r2SCAN+rVV10 gives CuPd(110) on MgO(110) (rock salt structure) (remark: this method failed a lab check: a work of adhesion's change between two substrates) a work of separation of 2.03 J/m2, an effective work of adhesion min(W_sep, 2γ_metal) of 2.03 J/m2 and a wetting angle θ of 88 deg.